First-principles data

RbGeIO6 in P312 was studied in HSE06 hybrid DFT, where its calculated minimum vertical gap between the valence and conduction bands equals 4.78 eV.
Experimentally, Mg2SiO4 (forsterite, Pnma) has a band gap of 8.7 eV (300 K, normal-incidence specular reflectance) and a density of 3.22 g/cm³ (theoretical density). Mg₂SiO₄ in Cmc2₁ was studied in r2SCAN0, where its calculated minimum vertical gap between the valence and conduction bands equals 8.35 eV, its density equals 3.93 g cm⁻³ and its energy relative to competing phases equals 205 meV/atom.